Simulation summary

Task: estimate the r2SCAN+rVV10 result for the reaction O-[C4H12NSi]* + MoCl5 → O-MoCl4* + [C4H12NSi]Cl at a full inhibitor layer of bis(dimethylamino)dimethylsilane (bound by SiMe2(NMe2)2 + H* → SiC4H12N* + C2H7N; 0.7 per nm²) on methylated amorphous SiO2 with 2.8 Si-CH3/nm² and 1.4 OH/nm² (model of SiOCH) (cell footprint 1.45 nm²) (remark: not checked against measurements; one patch of a glass that a learned potential made; the slab may have a lower form).
Answer: energy of the transition state with respect to the separated reactants 2.00 eV, ΔE, separated reactants → adsorbed products -0.61 eV and energy of the separated products relative to the separated reactants 0.08 eV